Computed values

With ωB97M-V//ωB97X-D3(BJ), we obtain for the gas-phase dissociation Pt(OH)(Me-amd) → Pt(Me-amd) + OH (Me-amd: N,N'-dimethylacetamidinato) (remark: not checked against measurements) a bond dissociation energy at 0 K of 4.10 eV.
Calculations on Ta migration by the vacancy mechanism in RhAl (Pm-3m) (on Rh's site, paired with a vacancy of Rh) with RPBE on r2SCAN geometries (remark: not checked against measurements; an upper bound; activation energies built on it missed their lab check) yield an activation energy for migration in three dimensions of 3.24 eV and an energy of the highest solute–vacancy exchange transition state above the lowest-energy solute–vacancy pair of 2.70 eV.
With r2SCAN+rVV10, we obtain for an unsupported (111) nanosheet comprising 6 cationic layers of m-Hf0.5Zr0.5O2 (P21/c) (Hf and Zr in alternate planes, bare, doped with 2 N for O and 1 O vacancy per 49 Å² cell, dopants in the outermost cation layer) (remark: not checked against measurements) an average bond-vector change from doping in cation layer 1, counting from the doped side of 0.40 Å, an average bond-vector change from doping in cation layer 2, counting from the doped side of 0.10 Å, an average bond-vector change from doping in cation layer 3, counting from the doped side of 0.03 Å, an average bond-vector change from doping in cation layer 4, counting from the doped side of 0.01 Å, an average bond-vector change from doping in cation layer 5, counting from the doped side of 0.00 Å and an average bond-vector change from doping in cation layer 6, counting from the doped side of 0.00 Å.
With ωB97M-V/SMD//B3LYP-D4, we obtain for the second transition structure along the aqueous pathway for H3PO4-facilitated Ge–Si scission by water in SiGe modeled as a GeH(SiH3)(OH)-SiH3 cluster (3 further explicit waters, etchant at 1 mol/L, direct path with no adduct; at this point: H transfer) an intrinsic atomic orbital partial charge on the central germanium atom of 0.99 e and an IAO atomic charge on the departing Si atom of -0.23 e.
With harmonic transition-state theory on r2SCAN+rVV10//rev-vdW-DF2, we obtain for CH3CH2I* → C2H5* + I* on Mo(110) already carrying 4.5 × 10¹⁴ N(CH3)2/cm² (periodic surface cell of 1.12 square nanometres) (remark: the same calculation in rev-vdW-DF2 missed its lab check on clean surfaces' barriers; the layer rearranges into a higher form than its reference, and a lower one may exist; the barrier may be too low, as DFT didn't follow the whole path; any barrier to entering the layer is left out) a log10 of the reactive uptake coefficient at 300 °C, excluding site blocking by the layer of 0.0.
Calculations on C(i)-V(Nb) in NbSi2 (P6222) (in a hole beside the vacant site) with r2SCAN + defect scattering theory (remark: not checked against measurements) yield a Δρ0,avg/c in the dilute limit of 84.9 μΩ cm per at.%, a specific residual resistivity along the a axis (dilute limit) of 101 μΩ cm per at.% and an out-of-plane (c-axis) residual resistivity per at.%, dilute limit of 52.2 μΩ cm per at.%.
Calculations on a C atom (in CH3; bonded to 3 H, and to Ga of the surface) of reacted AlMe3 (split into C2H6Al (on Ga and O) and CH3 (on Ga)) on pristine (010) facet of β-phase Ga2O3 (adsorbate coverage of 0.73 per nm²) with r2SCAN ΔSCF on r2SCAN+rVV10 geometries (remark: its lab check passed, but had no case like this; the surface is metastable, as it has a lower form; other products may be lower) yield a C 1s BE (vs. E_vac of the adsorbate-free surface, one-point calibration to experiment) of 289.27 eV.
Calculations on Au(i) in zinc blende ZnTe (using elemental reference phases for the atomic chemical potentials) with HSE06 (remark: a lower state may be missing; not checked against measurements) yield a formation energy (EF = Eg/2) of 1.93 eV, a stable charge state q at midgap EF of 1 e, a formation energy (charge +1, Fermi level at VBM) of 0.76 eV, a formation energy (charge 0, Fermi level at VBM) of 2.56 eV and a formation energy (charge -1, Fermi level at VBM) of 4.46 eV.
With rev-vdW-DF2, we obtain for the reaction Rh(acac)(cod)* → Rh(acac)* + cod* on Rh(211) precovered with 7.3 CO per nm² (1.78 nm² cell, acac: acetylacetonate, cod: 1,5-cyclooctadiene) (remark: this method missed its lab check on clean surfaces' barriers; DFT didn't follow the whole path) an activation energy (Ea) relative to the adsorbed reactant state of 2.80 eV and a TS energy vs. gas-phase reactant of 0.77 eV.
Calculations on the reaction Ni(CH2CHCH2)(Cp)* → Ni(CH2CHCH2)* + (Cp)* on Ni-terminated δ-Ni2Si(100) (axes b < a < c) precovered with 22.9 Ni per nm² (periodic surface cell of 1.05 square nanometres) with optB88-vdW//rev-vdW-DF2 (remark: the same calculation in rev-vdW-DF2 missed its lab check on clean surfaces' barriers; the program warned about an electronic state) yield a TS energy vs. gas-phase reactant of -3.58 eV.
Calculations on N on P's site next to a vacancy of P in zinc-blende InP (F-43m) (charge +1, atom: P with 4 In at 2.54 to 2.60 Å, 4.1 Å from the defect) with HSE06 ΔSCF on r2SCAN geometries (remark: such values missed their lab check, which had only other elements; one k-point can split like atoms by about 0.3 eV) yield a P 2p core-electron binding energy shift (ΔCEBE) relative to the pristine lattice of 0.42 eV.
With LAK with a full core hole on r2SCAN geometries, we obtain for an O atom (neighbours Ga at 1.83 Å (which has 3 O), Ga at 1.88 Å (4 O), Zn at 2.01 Å (4 O); 1.74 Å from the defect) at an O vacancy (charge 0; the missing O was bonded to 1 In, 1 Ga and 1 Zn; nearest metals Zn at 2.1 Å, In at 2.3 Å, Ga at 2.5 Å, Ga at 2.6 Å and Zn at 3.2 Å) in amorphous In-Ga-Zn oxide (In:Ga:Zn = 3:2:1) (1 eV broadening, energy scale calibrated to ZnO's measured peak) (remark: such values missed their lab check; a learned potential made the glass) an E_onset (O K-edge, σ = 0.25 Mb) of 531.89 eV, an absorption-weighted mean photon energy ⟨E⟩ at the O K edge from 528 to 548 eV of 539.19 eV, a position of the 1st of 4 absorption peaks at the O K edge of 534.8 eV, an energy of the 2nd of 4 peaks in the O K-edge XANES of 536.9 eV, an O K-edge XANES peak position (peak 3 of 4) of 540.7 eV and an O K-edge XAS peak position (4th of 4 peaks) of 544.0 eV.